orthorhombic Al2TaC2 (space group No. 71) (at a pressure of 4.5 GPa) was studied in HSE06, where its electronic density of states near the Fermi level (within about 0.2 eV) equals 0.240 states/eV per atom.

Within r2SCAN+SOC, tetragonal AgIn6Sb (space group No. 123) is found to have an electronic density of states near the Fermi level (within about 0.2 eV) of 0.435 states/eV per atom.

Within PBEsol, rhombohedral Pd2Se3 (space group No. 148) (constrained to the Pd2Te3 lattice) is found to have an electronic density of states near the Fermi level (within about 0.2 eV) of 0.521 states/eV per atom.

Within vdW-DF-cx, rhombohedral WTi2Mo2C5 (space group No. 160) is found to have an electronic density of states near the Fermi level (within about 0.2 eV) of 0.483 states/eV per atom.

rhombohedral Ge3Te4 (space group No. 166) (at a pressure of 4 GPa) was studied in rev-vdW-DF2, where its electronic density of states near the Fermi level (within about 0.2 eV) equals 0.510 states/eV per atom.

Within r2SCAN+D3(BJ), tetragonal CdHgSe2 (space group No. 123) (constrained to the CdHgS2 lattice) is found to have an electronic density of states near the Fermi level (within about 0.2 eV) of 0.262 states/eV per atom and a Fermi-surface average of vF of 6.205 10⁵ m/s.

orthorhombic MnPt7 (space group No. 65) (biaxially strained by -0.75% in the (001) plane) was studied in mBEEF, where its electronic density of states near the Fermi level (within about 0.2 eV) equals 1.047 states/eV per atom, its spin polarization near the Fermi level equals 13.85 % and its highest spin magnetic moment among all atomic sites equals 4.084 μB.

Within LDA, tetragonal CoAu7 (space group No. 139) (constrained to the CoPd7 lattice) is found to have an electronic density of states near the Fermi level (within about 0.2 eV) of 0.760 states/eV per atom, a spin polarization near the Fermi level of -61.06 % and a highest spin magnetic moment among all atomic sites of 1.235 μB.

cubic TiRhPdGa (space group No. 216) (constrained to the MnRhPdGa lattice) was studied in revTPSS, where its electronic density of states near the Fermi level (within about 0.2 eV) equals 0.843 states/eV per atom and its Fermi-surface average of vF equals 2.749 10⁵ m/s.

tetragonal Ti5Pd (space group No. 123) (+1.6% uniaxial strain parallel to [001]) was studied in vdW-DF3-opt2, where its electronic density of states near the Fermi level (within about 0.2 eV) equals 1.286 states/eV per atom.

α′-Ag3In (space group Pm-3m) (-1.2% uniaxial strain along [110]) was studied in vdW-DF2, where its electronic density of states near the Fermi level (within about 0.2 eV) equals 0.348 states/eV per atom, its Fermi-surface average of vF equals 10.89 10⁵ m/s, its E_strained − E_unstrained equals -0.337 meV/atom and its axial stress under uniaxial loading (tensile positive) equals -0.123 GPa.

orthorhombic MnFe (space group No. 67) was studied in revTPSS, where its electronic density of states near the Fermi level (within about 0.2 eV) equals 1.300 states/eV per atom, its Fermi-surface average of vF equals 2.448 10⁵ m/s, its spin polarization near the Fermi level equals 53.08 % and its highest spin magnetic moment among all atomic sites equals 2.212 μB.

rhombohedral Nb2VN3 (space group No. 155) (+2.4% uniaxial strain parallel to [1-100]) was studied in r2SCAN, where its electronic density of states near the Fermi level (within about 0.2 eV) equals 0.096 states/eV per atom, its E_strained − E_unstrained equals 8.177 meV/atom and its axial stress under uniaxial loading (tensile positive) equals 11.10 GPa.

TiMoS4 (space group P-6m2) (-1% biaxial strain in the (0001) plane) was studied in rev-vdW-DF2, where its electronic density of states near the Fermi level (within about 0.2 eV) equals 0.245 states/eV per atom, its E_strained − E_unstrained equals 3.018 meV/atom and its half-trace of the in-plane stress tensor (compression negative) equals -2.452 GPa.

hexagonal NiCoPd3Al (space group No. 187) was studied in PBEsol, where its electronic density of states near the Fermi level (within about 0.2 eV) equals 1.096 states/eV per atom, its spin polarization near the Fermi level equals -68.62 % and its highest spin magnetic moment among all atomic sites equals 1.944 μB.

orthorhombic Na4Si3Ge (space group No. 25) was studied in HSE06, where its electronic density of states near the Fermi level (within about 0.2 eV) equals 0.190 states/eV per atom.

monoclinic Ir3Co4Ag (space group No. 8) was studied in PBEsol, where its electronic density of states near the Fermi level (within about 0.2 eV) equals 1.032 states/eV per atom, its spin polarization near the Fermi level equals -24.38 % and its highest spin magnetic moment among all atomic sites equals 1.776 μB.

Nb7Sn (space group I4/mmm) was studied in PBEsol, where its electronic density of states near the Fermi level (within about 0.2 eV) equals 1.170 states/eV per atom.

tetragonal Cd2LaInSi (space group No. 107) (constrained to the Mg2LaInSi lattice) was studied in r2SCAN, where its electronic density of states near the Fermi level (within about 0.2 eV) equals 0.545 states/eV per atom.

Within PBEsol, tetragonal Pu2Rh2In (space group No. 127) is found to have an electronic density of states near the Fermi level (within about 0.2 eV) of 2.723 states/eV per atom, a spin polarization near the Fermi level of 82.16 % and a highest spin magnetic moment among all atomic sites of 4.561 μB.

Within PBEsol, Ru8Co (space group I4/mmm) is found to have an electronic density of states near the Fermi level (within about 0.2 eV) of 1.683 states/eV per atom, a spin polarization near the Fermi level of -12.42 % and a highest spin magnetic moment among all atomic sites of 1.286 μB.

Within r2SCAN, orthorhombic InPSTe2 (space group No. 44) (remark: doubtful) is found to have an electronic density of states near the Fermi level (within about 0.2 eV) of 0.291 states/eV per atom.

Within HSE06, V4Pt5Pd (space group P4/mmm) is found to have an electronic density of states near the Fermi level (within about 0.2 eV) of 0.450 states/eV per atom.

Within r2SCAN+SOC, hexagonal PtAg3 (space group No. 194) (unrelaxed symmetry: Cmcm) is found to have an electronic density of states near the Fermi level (within about 0.2 eV) of 0.290 states/eV per atom and an energy difference ΔE with respect to the I4/mmm phase of 130.1 meV/atom.

hexagonal Y3RuTl3Ge2 (space group No. 189) was studied in r2SCAN+SOC, where its electronic density of states near the Fermi level (within about 0.2 eV) equals 0.270 states/eV per atom.

tetragonal Ba2CoAuN (space group No. 123) was studied in LDA, where its electronic density of states near the Fermi level (within about 0.2 eV) equals 0.476 states/eV per atom.

IrTi4Al5 (space group P4/mmm) was studied in BEEF-vdW, where its electronic density of states near the Fermi level (within about 0.2 eV) equals 0.834 states/eV per atom.

Within PBEsol, rhombohedral BaScB2O6 (space group No. 148) is found to have an electronic density of states near the Fermi level (within about 0.2 eV) of 0.564 states/eV per atom.

orthorhombic Mg2ZnTe3 (space group No. 71) was studied in r2SCAN, where its electronic density of states near the Fermi level (within about 0.2 eV) equals 0.114 states/eV per atom.

monoclinic PtV2Te6 (space group No. 12) was studied in MS-B86bl, where its electronic density of states near the Fermi level (within about 0.2 eV) equals 0.628 states/eV per atom.

Within LDA, tetragonal V3WC4 (space group No. 123) is found to have an electronic density of states near the Fermi level (within about 0.2 eV) of 0.543 states/eV per atom.

cubic Ag3PTe4 (space group No. 215) was studied in LDA, where its electronic density of states near the Fermi level (within about 0.2 eV) equals 0.512 states/eV per atom.